Computed values

crystal	case	functional	remark	result
oxygen interstitial near the interface between monoclinic ZrO₂(001) and amorphous SiO₂	3.6 Å into the monoclinic ZrO2 from interface 1, bonded to 1 O + 3 Zr at charge +2, bonded to 3 Zr at charge -2	hybrid DFT (HSE06)	one site in one model; the defect moves or rebonds away from this site; its depth differs with its charge; this method missed its lab check; includes rebonding	configuration-coordinate difference ΔQ between the +2 and 0 charge states 12.3 amu^½ Å
a-Ga-Zn-O (cation ratio Ga:Zn = 2:1)	Ga atom (bonded to 5 O; 3.31 Å from the defect) at an O vacancy holding one H (charge -1; as H on metal; the missing O was bonded to 2 Ga and 1 Zn; nearest metals Ga at 1.4 Å, Zn at 1.8 Å, Ga at 2.2 Å, Ga at 3.1 Å and Ga at 3.2 Å)	DFT (r2SCAN)	such values missed their lab check; a learned potential made the glass; metals trap two of the electrons	C_Q(⁷¹Ga) -15.9 MHz; EFG asymmetry parameter η 0.54